Computed values

gaseous SiHFBrI, name: bromofluoroiodosilane by binary-encounter-Bethe (BEB) theory on G0W0 levels//ωB97X-D3(BJ) (remark: not checked against measurements) => total electron-impact ionization cross section at 100 eV 12.5 Å², total electron-impact ionization cross section at 200 eV 9.57 Å², total electron-impact ionization cross section at 500 eV 5.48 Å², total electron-impact ionization cross section at 1000 eV 3.29 Å²
F2 adsorbed on aminated monoclinic HfO2(001), with 3.8 bridging NH2 and 3.8 bridging OH per nm², coverage 0.95 per nm², intact by r²SCAN+rVV10 (remark: the surface is metastable, as it has a lower form; at best metastable, as a reacted form is lower in r2SCAN+rVV10) => deformation energy of the surface 0.06 eV, deformation energy of the adsorbate 0.30 eV, interaction energy of the deformed adsorbate and surface -0.76 eV, nonlocal dispersion term of the adsorption energy -0.08 eV, zero-point energy change on adsorption 0.01 eV, highest harmonic wavenumber of the adsorbate 604 cm-1
the reaction CH2OH* → CH2* + OH* on Al/Cu-terminated θ-CuAl2(101) by harmonic transition-state theory on rev-vdW-DF2 (remark: this method missed its lab check on barriers) => log10 of the forward rate constant in s⁻¹ (200 °C) 7.6, log10 of the forward rate constant in s⁻¹ (300 °C) 8.7, log10 of the forward rate constant in s⁻¹ (400 °C) 9.5, log10 of the backward rate constant in s⁻¹ (300 °C, per site at unit coverages) -2.0
rupture of the B–O bond of B(OH)F-OSi(OH)3 (a molecular model of borosilicate glass) by the H2PO4⁻ anion in water, extra explicit waters: 3, etchant: 1 M, mechanism: associative by ωB97M-V/C-PCM//B3LYP-D4 (remark: this method missed its lab check; the change with temperature is unreliable) => log10 of the Eyring rate per bond in s⁻¹ (80 °C, 1 mol/L of etchant) 6.2, log10 of the Eyring rate per bond in s⁻¹ (160 °C, 1 mol/L of etchant) 7.5
clean (10-10)-oriented AlN surface, surface Al atom (bonded to 3 N, and to C of the adsorbate; 0.1 Å above the adsorbate-free surface's top heavy atom) beside the adsorbed product of the step ZnEt2 → ZnEt* + Et*, coverage 1.08 × 10¹⁴ cm⁻² by HSE06 ΔSCF on r²SCAN+rVV10 geometries (remark: its lab check passed, but had no case like this; its calibration, in a metal, may not carry over; the product may have lower forms) => core-level Al 2p3/2 binding energy (from the vacuum level of the adsorbate-free surface, calibrated to one measured line) 77.43 eV
the reaction Ru(CH2CHCH2)2(cod)* → Ru(CH2CHCH2)(CH2CCH2)(cod)* + H* on Ru(0001) precovered with 7.5 O per nm², 1.59 nm² cell, cod: 1,5-cyclooctadiene by harmonic transition-state theory on r²SCAN+rVV10//rev-vdW-DF2 (remark: the same calculation in rev-vdW-DF2 missed its lab check on clean surfaces' barriers; any barrier to entering the layer is left out; may be too fast, as any rise to the separated fragments isn't counted) => log10 of the reaction probability per collision from the gas (300 °C, if the layer doesn't block it) 0.0
SiHCl2 on NbSi2(10-12) with Si termination and an Br precoverage of 6.5 per nm², surface cell area 1.53 nm² by rev-vdW-DF2 (remark: this method missed its lab check on clean surfaces; the surface itself rearranges) => formation energy (against HCl(g), SiH4(g) and H2(g)) -1.34 eV, change in adsorption energy from the clean surface (positive if weaker) 1.14 eV
borosilicate glass with a 4:15 molar ratio of boron to silicon (model composition Si30B8O72), reaction Si-O + H2 → Si-H + H-O of one molecule with one Si-O bond, one representative site, d(Si–O) = 1.63 Å, ∠Si–O–Si = 124°, attacked Si bound to 4 O, leaving O to 2 Si by r²SCAN+rVV10 (remark: barely checked against measurements; the glass is a bond-switching model; probably about 0.2 eV too low, to judge by coupled cluster on molecules) => transition-state energy (relative to the free gas and the empty glass) 2.69 eV, activation barrier (from the molecule's lowest state beside the bond) 2.79 eV
TiAlN2 (I41/amd), Sb diffusing by the vacancy mechanism, alloy with ordered site occupancy, diffusing atom at a N lattice site, forming a pair with a missing N atom by RPBE on r²SCAN geometries (remark: the same calculation in r2SCAN missed its lab check) => activation energy of diffusion at a fixed vacancy concentration 2.24 eV
OH-terminated amorphous SiO2 (4.1 OH nm⁻²), band of the antisymmetric Si-C stretch of CH3 bonded to Si (mixed with the rock of CH3 bonded to Si; skeletal bend at Si bonded to two C, N and O; one mode per cell) at the reacting site after the step O-H* + SiMe3(NEt2) → O-SiMe2(NEt2)* + CH4, cell area 1.5 nm² by PBEsol (remark: not checked against measurements; one small patch, and a learned potential made the glass; the product may have lower forms; rough, from few k-points) => infrared intensity (per cell, summed over both in-plane directions) 170 km/mol
amorphous Ga-Zn oxide (Ga:Zn = 1:1), Ga atom (bonded to 4 O; 3.47 Å from the defect) at interstitial H (charge -1; as H on metal; nearest metals Ga at 1.5 Å, Zn at 2.1 Å, Ga at 2.7 Å, Zn at 2.9 Å and Ga at 3.1 Å) by LAK on r²SCAN geometries (remark: such values missed their lab check; a learned potential made the glass; usually not the lowest form at this charge; includes a lasting rearrangement of the glass) => quadrupole coupling C_Q of ⁷¹Ga 13.7 MHz
cyclic C(CF3)CHC(CF3)OSiO adsorbed on the Ir(111) surface by r²SCAN+rVV10//rev-vdW-DF2 (remark: the same calculation in rev-vdW-DF2 missed its lab check) => formation energy (against HF(g), CH4(g), H2O(g), SiH4(g) and H2(g)) 6.55 eV
Ge-H cleavage, Ge(GeH3)3-H cluster for Ge, OH⁻ with N(CH3)4⁺, aqueous, adduct-free direct pathway, 1 M etchant as a preformed complex, 3 added explicit waters by r²SCAN-D4/SMD//B3LYP-D4 (remark: this method missed its lab check; ωB97M-V's barriers for Ge and SiGe are far above those from measured etch rates) => Gibbs energy barrier at 25 °C (largest rise from the reactants or any minimum reached first) 114.9 kJ/mol, log10 of the Eyring rate per bond in s⁻¹ (25 °C, 1 mol/L of preassociated etchant) -7.3
a 2-atom Fe cluster on β-Si3N4(10-10) with 4.5 NH2 and 4.5 NH per nm², lowest form found, unreacted with the surface by rev-vdW-DF2 (remark: the same calculation in r2SCAN+rVV10 missed its lab check; may include a change of the surface itself; rests on an intact structure that is metastable against reacting with the surface; the flat form isn't level) => binding energy per atom against isolated adatoms (positive if bound) 0.97 eV, energy to detach one atom as an isolated adatom 1.93 eV
pristine Co(0001), B atom (bonded to 3 Cl, and to 3 Co of the surface) of intact adsorbed BCl3, coverage 1.19 × 10¹⁴ cm⁻² by r²SCAN on r²SCAN+rVV10 geometries (remark: at best metastable, as a reacted form is lower) => Bader charge of B (ground state) 1.24 e, Bader charge of B (with the core hole, counting its charge) 0.06 e, adsorbate's gain of Bader electrons with the core hole (which overstates the charge transfer) 0.98
MgZnO2(Pmc21):Mo_Mg 12.5%, 2.6×10²¹ cm⁻³, ordered alloy, periodic array of neutral dopants, at the undoped r2SCAN lattice, site symmetry 1, no spin-orbit coupling by TASK on r²SCAN geometries (remark: not checked against measurements; the host is distorted throughout the cell; another form is close in energy, and other methods may prefer it) => theoretical mean energy of the lowest majority-spin impurity band in the gap (above the valence band edge) 2.04 eV, theoretical bottom of the lowest majority-spin impurity band in the gap (above the valence band edge) 1.89 eV, theoretical top of the lowest majority-spin impurity band in the gap (above the valence band edge) 2.22 eV, filling of the lowest majority-spin impurity band in the gap 100 %, share on Mo of the lowest majority-spin impurity band in the gap 60 %, share on Mo's neighbors of the lowest majority-spin impurity band in the gap 19 %